- ZnGd2O4 (C2/m), point defect Vac_{Gd}⁰ (site 2 of 2), 28-atom host supercell: DFT-r2SCAN (remark: doubtful: the cell isn't fully relaxed) net spin moment of the cell 48 μB, largest spin moment on one atom 6.901 μB
- Cd3Pb3S4Se2 (Cm), point defect In_{Cd} (next to 4 S), 1 out of 9: r²SCAN+rVV10 substitution energy 0.70 eV
- Pb6SSe2Te3 (P3m1), point defect Se_{Te}⁰ (site 1 of 3), 36-atom host supercell: DFT-r2SCAN mean outward shift of the defect site's first shell of neighbours -0.101 Å, largest shift of a host atom 0.155 Å
- ZnNiRhTa (I-4m2), (1 0 0) facet, thickness t = 7.7 Å: HISS work function 4.64 eV
- Ti4SnN2O (P-6m2), neutral Ti vacancy (6-fold site), 32-atom cell, from the pure elements: DFT-HSE06 (remark: doubtful: it includes the strain energy of another functional's geometry) formation energy 1.31 eV
- SnCl2 (C2/m), point defect Vac_{Cl}⁰ (site 2 of 3), supercell size: 27 atoms, chemical potential limit: Cl-rich: r²SCAN+rVV10 formation energy 3.03 eV
- rock-salt TaC (Fm-3m): r²SCAN+SOC density of states within about 0.4 eV of the Fermi level 0.305 states/eV per atom
- Y2GeSb (Cmcm): SG4 theoretical band gap 0.00 eV
- Pd2AgSn2 (P-3m1), (10-10) surface, 3.9 Å film: PBEsol+DMFT largest lasting moment of a d shell in the paramagnet 0.016 μB, largest instantaneous moment of a d shell 0.641 μB, mass enhancement of the quasiparticles 1.010
- TaMo3W4B4 (Amm2): PET-OMat-S (machine-learned potential) highest zone-centre vibration of the computed cell 566.6 cm⁻¹
- PdAsS (P213), point defect Te_{S}, 1 out of 8: mBEEF (remark: doubtful: it includes the strain energy of another functional's geometry) substitution energy 0.41 eV
- GaMg2 (P-62c), point defect Sn_{Mg} (13-fold site), 2.78% Sn substitution: DFT-r2SCAN density of states within about 0.4 eV of the Fermi level 0.324 states/eV per atom
- Ni3CoFe (I4mm), (1 0 0) facet, thickness t = 3.7 Å: DFT-HSE06 work function 4.14 eV
- SnGa2Co2 (P-3m1), (0001) facet, thickness t = 4.9 Å: DFT-PBEsol density of states within about 0.2 eV of the Fermi level 0.641 states/eV per atom
- YMg5Ba4, (110) surface slab, about 12 Å thick, orientation given in the ordered crystal's axes, with lanthanum in place of the outermost barium: DFT-HSE06 density of states within about 0.2 eV of the Fermi level 0.845 states/eV per atom
- antifluorite CoLi6O4, point defect Cd_{Li} (site 2 of 2), 1 out of 24: r²SCAN+rVV10 net spin moment of the cell 11 μB, largest spin moment on one atom 2.476 μB
- hexagonal Pd2Si: TPSS density of states within about 0.4 eV of the Fermi level 0.217 states/eV per atom
- Cu5AuPt2 (I4/mmm), point defect Co_{Cu} (next to 8 Cu and 4 Pt), 1 out of 20: DFT-PBEsol density of states within about 0.4 eV of the Fermi level 0.542 states/eV per atom, spin polarisation near the Fermi level -23.87 %, net spin moment of the cell 2.195 μB, largest spin moment on one atom 1.901 μB
- Pt4Zn2CdAl (Amm2): r²SCAN+SOC (remark: doubtful) density of states within about 0.4 eV of the Fermi level 0.228 states/eV per atom
- GeS2 (Fdd2), point defect I_{S} (site 2 of 3), 1 out of 24: DFT-r2SCAN net spin moment of the cell 1 μB, largest spin moment on one atom 0.227 μB
- ZnCaGe2N4 (I-4): DFT-HSE06 theoretical band gap 3.13 eV
- MgCrF6 (R-3), In substituting for Cr, 1 in 4: SCAN+rVV10 theoretical widest gap near the Fermi level 1.160 eV, theoretical gap between filled and empty levels 0.000 eV
- Pd4Ca3SrP4 (Pmm2): WC (remark: doubtful: it includes the strain energy of another functional's geometry) formation energy -1.07 eV/atom
- Al2W3Ti3 (R32): EAM (force field) shear modulus (Hill average) 62.29 GPa, Young's modulus (Hill average) 167.5 GPa, elastic constant C11 245.5 GPa, elastic constant C12 121.6 GPa, elastic constant C13 156.6 GPa, elastic constant C33 266.5 GPa
- Zn8IrMg3 (Cm), point defect Vac_{Zn}⁰ (site 3 of 4), supercell size: 36 atoms, reference: pure elements: DFT-PBEsol (remark: doubtful: a label or description may not fit the structure that was computed) formation energy 0.18 eV
- Cu2Mg (P63/mmc): DFT-HSE06 density of states within about 0.4 eV of the Fermi level 0.298 states/eV per atom
- CoRh5Mo2 (Amm2), point defect Mo_{Rh}⁰ (site 2 of 3), 32-atom host supercell: DFT-PBEsol (remark: doubtful: the cells may be in different spin or electronic states, so their differences needn't come from the stated change) spin polarisation near the Fermi level -0.71 %, net spin moment of the cell 0.123 μB, largest spin moment on one atom 0.503 μB
- GaAg4Au (Amm2): DFT-PBEsol density of states within about 0.4 eV of the Fermi level 0.270 states/eV per atom
- PtTa (P4/mmm), (1 0 1) facet, thickness t = 4.6 Å: EAM (force field) surface energy 1.89 J/m2
- InIr4Y5 (P4/mmm), (1 1 0) facet, thickness t = 9.4 Å: rev-vdW-DF2 (remark: doubtful) density of states within about 0.2 eV of the Fermi level 0.640 states/eV per atom
- PdTeI2 (P21/m), nanosheet, 1 monolayer: rev-vdW-DF2 ionization energy 5.91 eV
- GaAl4N5 (I-4), (100) surface, 3.5 Å film: DFT-PBEsol electron affinity 4.97 eV